First-principles data

orthorhombic HHgOF (P2₁2₁2₁), N_O center, 1 in 8 by DFT (LDA) (remark: doubtful: it includes the strain energy of another functional's geometry) → substitution energy 3.6 eV
ScHfPd6 (P63/mmc), La substituting for Sc, 1 in 4 by DFT-PBEsol → density of states within about 0.4 eV of the Fermi level 0.454 states/eV per atom
monoclinic Ga₄N₂PAs (Pm), neutral Ga_As center, 32-atom cell, from the pure elements by DFT-r2SCAN → formation energy 1.4 eV
tetragonal NbW₃ (P4₂/mmc), neutral W_Nb center, 32-atom cell by r2SCAN+D3(BJ) → density of states within about 0.4 eV of the Fermi level 0.584 states/eV per atom
monoclinic Cr₂AgS₄ (C2/m) by PBEsol+DMFT → theoretical band gap 0.0 eV
KZnSb (P-6m2), (11-20) surface, 11.2 Å film by DFT-PBEsol → surface energy 0.5 J/m²
monoclinic KCeSiS₄ (P2₁) by HSE03 → theoretical gap between filled and empty levels 2.898 eV, largest spin moment on one atom 0.982 μB
rhombohedral NaInSe₂ (R3̄m), Pb_In center, 1 in 7 by DFT-r2SCAN → theoretical widest gap near the Fermi level 1.054 eV, theoretical gap between filled and empty levels 0.000 eV
cubic RhCo₃(311) surface (Pm3̄m), 5.4 Å film by DFT-HSE06 → net magnetic moment 1.8 μB per atom
Li2TlCl3 (P-4m2) by DFT-HSE06 → hole mass (harmonic mean over directions) 1.698 m_e, shear modulus (Hill average) 9.30 GPa, Young's modulus (Hill average) 24.77 GPa, elastic constant C11 42.60 GPa, elastic constant C12 11.23 GPa, elastic constant C13 19.13 GPa
orthorhombic MoCoNi₂Si₅(010) surface (Imm2), 3.8 Å film by r2SCAN+rVV10 (remark: doubtful: it includes the strain energy of another functional's geometry) → surface energy 2.0 J/m²
HfFeP (Pnma), C substituting for P, 1 in 8 by DFT-HSE06 → density of states within about 0.4 eV of the Fermi level 0.377 states/eV per atom
trigonal Be₂Zn₄SSe₅ (P3m1), neutral S_Se center (site 5 of 5), 48-atom cell, from the pure elements by SCAN (remark: doubtful: it includes the strain energy of another functional's geometry) → formation energy -0.2 eV
orthorhombic Zr₂V₃IrGa₂ (Imm2) by DFT-r2SCAN (remark: doubtful) → density 8.443 g/cm³, mean distance to the nearest neighbour 2.676 Å, lattice constant a 4.393 Å, lattice constant b 4.568 Å, lattice constant c 13.07 Å, mean distance from Zr to its 14 nearest neighbours 2.990 Å
cubic CuBC₄N₄ (P4̄3m), F_N center, 1 in 16 by DFT-r2SCAN (remark: doubtful: it includes the strain energy of another functional's geometry) → substitution energy 1.3 eV
orthorhombic Ni₂CuAl₄(010) surface (Amm2), 6.9 Å film by DFT-HSE06 (remark: doubtful: it includes the strain energy of another functional's geometry) → surface energy 1.9 J/m²
rhombohedral B₄P₂AsSb(112̄0) surface (R3m), 8.4 Å film by r2SCAN+D4 → theoretical smallest direct gap 0.721 eV
V4O2H7F (P1) by HISS (remark: doubtful) → mean electron effective mass 2.16 electron masses
orthorhombic InGa₂AlAs₄ (Amm2), neutral Ga_As center (next to 2 Ga and 2 In), 64-atom cell by DFT (LDA) → theoretical gap between filled and empty levels 0.125 eV
trigonal AgAlS₂ (P3m1), W_Ag center, 1 in 9 by DFT-r2SCAN → net spin moment of the cell 5 μB, largest spin moment on one atom 2.455 μB
monoclinic Ta₂Se₃(110) surface (P2₁/m), 5.9 Å film by GAM → ionization potential 4.2 eV
hexagonal Zr₅Sn₃C (P6₃/mcm), neutral V_Zr center (8-fold site), 36-atom cell by DFT-HSE06 (remark: doubtful: the average over energy may be far from the value at the Fermi level itself, and can even change the other way) → density of states within about 0.4 eV of the Fermi level 0.431 states/eV per atom
trigonal Zr₂Sn₃S₁₀ (P3̄m1), In_Sn center (site 2 of 2), 1 in 9 by RS-DDH → theoretical widest gap near the Fermi level 1.280 eV, theoretical gap between filled and empty levels 0.000 eV, net spin moment of the cell 1 μB, largest spin moment on one atom 0.115 μB
rhombohedral IrCo (R3̄m) by DFT-HSE06 (remark: doubtful: the cells may be in different spin or electronic states, so their differences needn't come from the stated change) → net magnetic moment 1.1 μB per atom
TaAu, (101) film, about 8 Å thick ({221} on the underlying cubic axes), with Hg for the outermost Au by DFT-r2SCAN → density of states within about 0.2 eV of the Fermi level 0.672 states/eV per atom
cubic AuSnSb (P2₁3), Ge_Sb center, 1 in 8 by DFT-r2SCAN → lattice constant a 6.661 Å, mean distance from the doped site to its 4 nearest neighbours 2.672 Å, change in volume per atom -1.185 %
monoclinic LaNiAl (P2₁/c), Zn_Al center, 1 in 8 by DFT-r2SCAN → density of states within about 0.4 eV of the Fermi level 0.559 states/eV per atom
BaPdP (P213), S substituting for P, 1 in 16 by OFR2 (remark: doubtful: it includes the strain energy of another functional's geometry) → substitution energy -0.6 eV
trigonal RbNaPtF₆ (P312) by MS-B86bl → theoretical widest gap near the Fermi level 3.173 eV, theoretical gap between filled and empty levels 3.173 eV
cubic LaPd₇ (Fm3̄m), Zr_La center, 1 in 4 by DFT (LDA) (remark: doubtful: it includes the strain energy of another functional's geometry) → substitution energy -0.6 eV
rhombohedral GaAlAsSb(112̄0) surface (R3m), 6.3 Å film by r2SCAN+D4 → theoretical smallest direct gap 0.523 eV
hexagonal ordered Hf₀.₅Zr₀.₅B₂(112̄0) surface (P6/mmm), 6.3 Å film by WC (remark: doubtful: it includes the strain energy of another functional's geometry) → surface energy 3.8 J/m²